{"formula": "bare monoclinic ZrO2(001) substrate", "case": "ordered monolayer of the alcohol C10H5F17O (R-OH → RO* + H*, R = 1H,1H,2H,2H-perfluorodecyl, H* on a surface anion), 1.86 molecules per nm², 1 per cell", "xc": "optB88-vdW on rev-vdW-DF2 geometries", "remark": "not checked against measurements; the surface may rebuild to a lower form; the reference surface relaxed to a lower form", "ΔE_rxn per molecule (vs uncoated surface + gas, negative if favourable) [eV]": -3.39}
{"formula": "4H-SiC(0001) surface with 1 ML OH (one per outermost Si atom)", "case": "ordered monolayer of the aminosilane C10H16F9NSi (O-H* + R-SiMe2(NMe2) → O-SiMe2R* + HNMe2, R = 1H,1H,2H,2H-perfluorohexyl), 2.44 molecules per nm², 1 per cell", "xc": "BEEF-vdW on rev-vdW-DF2 geometries", "remark": "not checked against measurements; on the hexagonally stacked one of this polytype's two terraces", "ΔE_rxn per molecule (vs uncoated surface + gas, negative if favourable) [eV]": -0.31}
{"formula": "clean Co(0001)", "case": "ordered monolayer of the alcohol C18H38O (R-OH → RO* + ½ H2, R = octadecyl), 5.44 molecules per nm², 2 per cell", "xc": "optB88-vdW on rev-vdW-DF2 geometries", "remark": "not checked against measurements", "ΔE_rxn per molecule (vs uncoated surface + gas, negative if favourable) [eV]": -2.77}
{"formula": "unpassivated (0001) face of hexagonal La2O3", "case": "ordered monolayer of the carboxylic acid C5H10O2 (R-COOH → RCOO* + H*, R = butyl, H* on a surface anion), 2.99 molecules per nm², 2 per cell", "xc": "r2SCAN+rVV10 on rev-vdW-DF2 geometries", "remark": "not checked against measurements; includes a rearrangement of the surface", "ΔE_rxn per molecule (vs uncoated surface + gas, negative if favourable) [eV]": -2.31}
{"formula": "bare Ag(111)", "case": "ordered monolayer of the alkyne C8H6 (R-C≡CH → RCC* + ½ H2, R = phenyl), 3.47 molecules per nm², 1 per cell", "xc": "BEEF-vdW on rev-vdW-DF2 geometries", "remark": "not checked against measurements", "ΔE_rxn per molecule (vs uncoated surface + gas, negative if favourable) [eV]": 0.06, "work function of the surface without the monolayer [eV]": 4.63}
{"formula": "bare RuAl(110)", "case": "ordered monolayer of the sulfonic acid C12H26O3S (R-SO3H → RSO3* + ½ H2, R = dodecyl), 3.19 molecules per nm², 2 per cell", "xc": "optB88-vdW on rev-vdW-DF2 geometries", "remark": "not checked against measurements; r2SCAN+rVV10's magnetism here may be an artefact", "ΔE_rxn per molecule (vs uncoated surface + gas, negative if favourable) [eV]": -3.01}
{"formula": "bare Ir(111)", "case": "ordered monolayer of the carboxylic acid C13H10O2 (R-COOH → RCOO* + ½ H2, R = biphenyl-4-yl), 5.24 molecules per nm², 2 per cell", "xc": "rev-vdW-DF2", "remark": "not checked against measurements; a thicker slab probably binds a little more strongly", "ΔE_rxn per molecule (vs uncoated surface + gas, negative if favourable) [eV]": -1.33, "monolayer formation energy per unit area from the uncoated surface and the gas (negative if favourable) [eV/nm²]": -7.0}
{"formula": "bare GaN(10-10) surface", "case": "ordered monolayer of the carboxylic acid C13H26O2 (R-COOH → RCOO* + H*, R = dodecyl, H* on a surface anion), 4.06 molecules per nm², 2 per cell", "xc": "BEEF-vdW on rev-vdW-DF2 geometries", "remark": "not checked against measurements", "ΔE_rxn per molecule (vs uncoated surface + gas, negative if favourable) [eV]": -3.58}